| Formula | Space group | Method | Minimum distance from Zn to any other atom [angstrom] |
|---|---|---|---|
| ZnSiO3 | Cm, No. 8 | DFT (PBEsol) | 1.823 |